With DFT (r2SCAN), we obtain for SrPd4Al6 (P-6m2) a L* (CIELAB colour) of 85, a CIELAB a* (+ red, − green) of -1, a b* (CIELAB color) of 11 and a chroma (C*_ab) of 11.
Calculations on Na3Mn3CrSe8 (R-3m) with DFT (r2SCAN) yield a Fermi-level density of states of 0.32 per eV per atom.
With DFT (r2SCAN), we obtain for orthorhombic NiRh₂S₂ (Ibam) a nearest-neighbour Rh–S distance of 2.25 Å and a nearest-neighbour Ni–S distance of 2.27 Å.
With r2SCAN+U, we obtain for rhombohedral BaBe₂MnCl₈ (R3̄) a nearest-neighbour Be–Cl distance of 2.02 Å, a nearest-neighbour Mn–Cl distance of 2.56 Å and a nearest-neighbour Ba–Cl distance of 3.43 Å.
Calculations on monoclinic Gd(HF)(BF₄)₂F (P2₁/m) with hybrid DFT (HSE06) yield a computed bandgap energy of 9.47 eV.
With r2SCAN+rVV10, we obtain for C16H8Br2F4N2 (P-1) a number of electrons in occupied 4p states per Br atom of 4.9, an occupied Br 4p band center relative to the valence band maximum of -2.44 eV, a number of electrons in occupied 2p states per F atom of 5.2 and an occupied F 2p band center relative to the valence band maximum of -6.23 eV.
With DFT (r2SCAN), we obtain for tetragonal ScAu₈ (I4/mmm) a number of electrons in occupied 3d states per Sc atom of 1.8, a centroid of the occupied Sc 3d PDOS (E_F = 0) of -3.42 eV, a number of electrons in occupied 5d states per Au atom of 9.7 and a centroid of the occupied Au 5d PDOS (E_F = 0) of -4.58 eV.
With DFT (r2SCAN), we obtain for tetragonal RuPd₃In₄ (P4/mmm) a number of electrons in occupied 4d states per Ru atom of 7.6, a centroid of the occupied Ru 4d PDOS (E_F = 0) of -1.81 eV, a number of electrons in occupied 4d states per Pd atom of 9.4, a centroid of the occupied Pd 4d PDOS (E_F = 0) of -3.34 eV, a number of electrons in occupied 5s states per In atom of 1.0 and a centroid of the occupied In 5s PDOS (E_F = 0) of -6.80 eV.
Calculations on monoclinic Bi₅V₂O₁₂ (C2) with r2SCAN+U yield a m_e* along c of 5.3 m0 and a m_e* along b of 34 m0.
With hybrid DFT (HSE06), we obtain for rhombohedral TlAg₂MoCl₆ (R3̄) a computed E_g^dir of 3.49 eV.
Calculations on tetragonal Sc₅Mg₂Ni₂Cu (P4/mbm) with DFT (r2SCAN) yield a L* (CIELAB colour) of 77, a CIELAB a* (+ red, − green) of 2, a b* (CIELAB color) of -1 and a chroma (C*_ab) of 2.
Calculations on cubic SrLaAu₂ (Fm3̄m) with DFT (r2SCAN) yield a density of states at the Fermi level with spin-orbit coupling of 0.81 per eV per atom.
Calculations on Ca4Mg3Ag (P4/mmm) with DFT (r2SCAN) yield a λ at the reflectance dip of 540 nm and a reflectance at the dip of 52 %.
Calculations on triclinic Mn₁₃Fe₂ (P1̄) with DFT (r2SCAN) yield a Mn 3d contribution to N(E_F) in states per eV per Mn atom of 0.42 and a Fe 3d contribution to N(E_F) in states per eV per Fe atom of 0.29.
With r2SCAN+rVV10, we obtain for La4NSe2S (P2/m) an elastic stiffness C11 of 144 GPa, an elastic stiffness C12 of 48.1 GPa, an elastic stiffness C13 of 65.2 GPa, an elastic stiffness C22 of 144 GPa, an elastic stiffness C23 of 65.5 GPa and an elastic stiffness C33 of 133 GPa.
With DFT (r2SCAN), we obtain for tetragonal HfRhIn₅ (P4/mmm) a heat of formation of -0.29 eV per atom.